First-principles data

DFT-r2SCAN gives Nb3WB4 (Pm) an absorption of a small sphere in water (400 to 700 nm) of 13 μm²/μm³ and an absorption of a small sphere in water (700 to 1350 nm) of 5.3 μm²/μm³.

DFT-r2SCAN gives Ca2AgZn (P21/m) an absorption of a small sphere in water (400 to 700 nm) of 41 μm²/μm³ and an absorption of a small sphere in water (700 to 1350 nm) of 4.3 μm²/μm³.

DFT-r2SCAN gives BaTaTeO6 (P-31c) an absorption of a small sphere in water (400 to 700 nm) of 6.9 μm²/μm³ and an absorption of a small sphere in water (700 to 1350 nm) of 0.88 μm²/μm³.

DFT-r2SCAN predicts that Sr5AuZn4 (P4/mmm) has an absorption of a small sphere in water (400 to 700 nm) of 42 μm²/μm³ and an absorption of a small sphere in water (700 to 1350 nm) of 6.9 μm²/μm³.

DFT-r2SCAN predicts that WMo4Si3 (I4/mcm) has an absorption of a small sphere in water (400 to 700 nm) of 11 μm²/μm³ and an absorption of a small sphere in water (700 to 1350 nm) of 4.0 μm²/μm³.

DFT-r2SCAN predicts that Ti3MnCo2 (P4/mmm) has an absorption of a small sphere in water (400 to 700 nm) of 7.7 μm²/μm³ and an absorption of a small sphere in water (700 to 1350 nm) of 3.8 μm²/μm³.

DFT-r2SCAN gives Pd6SnB2 (C2/m) an absorption of a small sphere in water (400 to 700 nm) of 22 μm²/μm³ and an absorption of a small sphere in water (700 to 1350 nm) of 6.6 μm²/μm³.

DFT-r2SCAN predicts that PrNi2Bi2 (P4/nmm) has an absorption of a small sphere in water (400 to 700 nm) of 17 μm²/μm³ and an absorption of a small sphere in water (700 to 1350 nm) of 6.4 μm²/μm³.

DFT-r2SCAN predicts that TiPd6Cu5 (Cmmm) has an absorption of a small sphere in water (400 to 700 nm) of 13 μm²/μm³ and an absorption of a small sphere in water (700 to 1350 nm) of 3.6 μm²/μm³.

DFT-r2SCAN gives Hf2ZrSi (Cmcm) an absorption of a small sphere in water (400 to 700 nm) of 16 μm²/μm³ and an absorption of a small sphere in water (700 to 1350 nm) of 4.5 μm²/μm³.

DFT-r2SCAN predicts that Ba4BiSn3O12 (Im-3m) has an absorption of a small sphere in water (400 to 700 nm) of 4.9 μm²/μm³ and an absorption of a small sphere in water (700 to 1350 nm) of 0.82 μm²/μm³.

DFT-r2SCAN predicts that Au5Ga2Ge2 (C2/m) has an absorption of a small sphere in water (400 to 700 nm) of 14 μm²/μm³ and an absorption of a small sphere in water (700 to 1350 nm) of 2.9 μm²/μm³.

DFT-r2SCAN predicts that YZn3Ga (I4mm) has an absorption of a small sphere in water (400 to 700 nm) of 16 μm²/μm³ and an absorption of a small sphere in water (700 to 1350 nm) of 6.6 μm²/μm³.

DFT-r2SCAN gives YMg2Au4Al (R-3m) an absorption of a small sphere in water (400 to 700 nm) of 14 μm²/μm³ and an absorption of a small sphere in water (700 to 1350 nm) of 3.9 μm²/μm³.

r²SCAN+rVV10 predicts that YGaI (P-3m1) has an absorption of a small sphere in water (400 to 700 nm) of 16 μm²/μm³ and an absorption of a small sphere in water (700 to 1350 nm) of 3.1 μm²/μm³.

DFT-r2SCAN predicts that Ti2VRu3 (P4/mmm) has an absorption of a small sphere in water (400 to 700 nm) of 6.4 μm²/μm³ and an absorption of a small sphere in water (700 to 1350 nm) of 2.9 μm²/μm³.

DFT-r2SCAN gives Ni4Al11 (P-1) an absorption of a small sphere in water (400 to 700 nm) of 12 μm²/μm³ and an absorption of a small sphere in water (700 to 1350 nm) of 3.1 μm²/μm³.

DFT-r2SCAN gives La2Zn3GaGe4 (P-4m2) an absorption of a small sphere in water (400 to 700 nm) of 11 μm²/μm³ and an absorption of a small sphere in water (700 to 1350 nm) of 3.8 μm²/μm³.

DFT-r2SCAN gives Zr5O2N (C2/c) an absorption of a small sphere in water (400 to 700 nm) of 16 μm²/μm³ and an absorption of a small sphere in water (700 to 1350 nm) of 5.3 μm²/μm³.

DFT-r2SCAN gives LaRuRh2B (P4/mmm) an absorption of a small sphere in water (400 to 700 nm) of 12 μm²/μm³ and an absorption of a small sphere in water (700 to 1350 nm) of 6.6 μm²/μm³.

DFT-r2SCAN predicts that NiPtZnAl (P4mm) has an absorption of a small sphere in water (400 to 700 nm) of 22 μm²/μm³ and an absorption of a small sphere in water (700 to 1350 nm) of 6.1 μm²/μm³.

DFT-r2SCAN predicts that Ca2Zn3InAl4 (P-4m2) has an absorption of a small sphere in water (400 to 700 nm) of 10 μm²/μm³ and an absorption of a small sphere in water (700 to 1350 nm) of 5.4 μm²/μm³.

DFT-r2SCAN gives Y2PdPt4Al3 (P-4m2) an absorption of a small sphere in water (400 to 700 nm) of 21 μm²/μm³ and an absorption of a small sphere in water (700 to 1350 nm) of 5.5 μm²/μm³.

DFT-r2SCAN predicts that Mg7Ag3 (C2/m) has an absorption of a small sphere in water (400 to 700 nm) of 8.4 μm²/μm³ and an absorption of a small sphere in water (700 to 1350 nm) of 2.4 μm²/μm³.

DFT-r2SCAN gives Pd6Cu5As (Immm) an absorption of a small sphere in water (400 to 700 nm) of 20 μm²/μm³ and an absorption of a small sphere in water (700 to 1350 nm) of 4.5 μm²/μm³.

DFT-r2SCAN gives Hf5Ge3N (P63/mcm) an absorption of a small sphere in water (400 to 700 nm) of 11 μm²/μm³ and an absorption of a small sphere in water (700 to 1350 nm) of 5.8 μm²/μm³.

DFT-r2SCAN gives Ni6InAs (P4/mmm) an absorption of a small sphere in water (400 to 700 nm) of 20 μm²/μm³ and an absorption of a small sphere in water (700 to 1350 nm) of 2.7 μm²/μm³.

DFT-r2SCAN gives Sc2Pd2Al (C2/c) an absorption of a small sphere in water (400 to 700 nm) of 23 μm²/μm³ and an absorption of a small sphere in water (700 to 1350 nm) of 4.9 μm²/μm³.

DFT-r2SCAN predicts that ScMnNiP2 (I-4m2) has an absorption of a small sphere in water (400 to 700 nm) of 16 μm²/μm³ and an absorption of a small sphere in water (700 to 1350 nm) of 3.3 μm²/μm³.

DFT-r2SCAN gives MgIrGa3 (P21/m) an absorption of a small sphere in water (400 to 700 nm) of 13 μm²/μm³ and an absorption of a small sphere in water (700 to 1350 nm) of 4.3 μm²/μm³.

DFT-r2SCAN predicts that gamma′-Fe4N (Pm-3m) has an absorption of a small sphere in water (400 to 700 nm) of 14 μm²/μm³ and an absorption of a small sphere in water (700 to 1350 nm) of 6.0 μm²/μm³.

DFT-r2SCAN predicts that Sc5Cu2Ga5 (C2/m) has an absorption of a small sphere in water (400 to 700 nm) of 15 μm²/μm³ and an absorption of a small sphere in water (700 to 1350 nm) of 5.1 μm²/μm³.